| Compound | Case | Method | Remark | Pt 4f7/2 binding energy (referenced to the Fermi level, calibrated to one measured line) [eV] | Pt 4f7/2 binding energy shift relative to the substrate peak [eV] |
|---|---|---|---|---|---|
| bare Pt(111) | surface Pt atom (bonded to 9 Pt, and to O of the adsorbate; level with the adsorbate-free surface's top heavy atom) beside intact adsorbed hexafluoroacetylacetone (enol), coverage 0.94 per nm² | RPBE ΔSCF on r²SCAN+rVV10 geometries | its lab check passed, but had no case like this | 71.24 | 0.18 |